Calculated properties

AlTlZnSe3Te (space group P1, No. 1) by HSE06 → heat of formation -0.62 eV per atom